Calculated properties

Q: What does TASK give for interstitial H near the interface of amorphous Al2O3 on ZnO(11-20) (within amorphous Al2O3, 1.8 Å off interface 1, attached to 1 O in charge state q = +1, to 1 Al in charge state q = -1) (remark: one site in one model; a metastable level in HSE06; the same calculation in HSE06 missed its lab check)?
A: The 0/-1 trap level above the ZnO valence band edge is 0.62 eV.